Q: What does HSE06 give for cubic CdMn₃Te₄ (P-43m)?
A: The computed Eg (direct) is 2.47 eV and the computed energy gap including spin-orbit interaction is 2.31 eV.

Q: What does rev-vdW-DF2 give for Ga8SnO12F4 (C2/m)?
A: The V/N is 11 Å^3/atom.

Task: estimate the r2SCAN result for trigonal ScAu₃Zn₂ (P-3m1).
Answer: rigidity modulus 37 GPa and elastic modulus (E) 101 GPa

Task: estimate the r2SCAN result for monoclinic La₃YMg₂Te₂Se₆ (P2₁/c).
Answer: mass density 4.88 g cm⁻³, energy relative to competing phases 71 meV per atom and E_coh 4.68 eV per atom

Task: estimate the r2SCAN+rVV10 result for the monoclinic Na₂CuVSe₄(100) surface (C2).
Answer: surface energy per unit area 0.3 J m-2

Q: What does r2SCAN give for tetragonal K₂ZnSiSe₄ (I-42m)?
A: The formation energy per atom is -1.0 eV per atom.

Q: What does r2SCAN give for tetragonal Zr₂₃Sn₈RuO₆₄ (P-42m)?
A: The magnetization M is 0.0 μB per atom.

Q: What does r2SCAN give for interstitial H in TiNbCuZnGa4 (P4/mmm)?
A: The binding energy (BE) of one additional H atom is -0.87 eV, the relaxation volume of one H interstitial is 3.5 Å^3 and the change in the cell's net magnetic moment due to a single hydrogen interstitial is 0.00 μ_B.

Q: What does r2SCAN give for triclinic Ca₅Mn₁₁BeZnP₁₂ (P1)?
A: The B0 is 60 GPa.

Q: What does r2SCAN give for orthorhombic WCoSi (Ama2)?
A: The formation energy per atom is -0.3 eV per atom.

Task: estimate the a hydrogen-like model (on r2SCAN's band mass) result for Au at an interstitial site (Auᵢ) in monoclinic CaGe₄O₉ (C2) (remark: a hydrogen-like estimate).
Answer: donor level below the CBM 0.04 eV

Task: estimate the r2SCAN result for monoclinic Mn₂Pt₂Cu₃ (C2/m).
Answer: mass density 12.10 g cm⁻³, E_coh 4.52 eV per atom and Fermi-level density of states 0.277 per eV per atom

Task: estimate the r2SCAN result for GaAsO3 (Pnma).
Answer: V/N 11 Å^3/atom

Q: What does PBEsol give for tetragonal TaNb₂O₃ (P4/mmm)?
A: The V/N is 12 Å^3/atom.

Task: estimate the r2SCANh result for triclinic Sr₁₂PbBi₅PtSc₅O₃₆ (P1).
Answer: computed energy gap including spin-orbit interaction 1.72 eV, mass density 6.70 g cm⁻³ and energy relative to competing phases 0 meV per atom

Q: What does r2SCAN give for tetragonal HfRu₈Si₇ (P4/mmm)?
A: The mass density is 9.52 g cm⁻³, the energy relative to competing phases is 20 meV per atom, the E_coh is 6.27 eV per atom and the Fermi-level density of states is 0.11 per eV per atom.